{"compound": "BaCu2SiSe3S", "space_group": "P1", "method": "r2SCAN+rVV10", "mean Ba on-site force constant [N/m]": 66, "mean Cu on-site force constant [N/m]": 64, "mean Si on-site force constant [N/m]": 250, "mean Se on-site force constant [N/m]": 135, "mean S on-site force constant [N/m]": 138}
{"compound": "CdI2-type rhodium ditelluride", "method": "r2SCAN+rVV10", "mean Rh on-site force constant [N/m]": 158, "mean Te on-site force constant [N/m]": 113}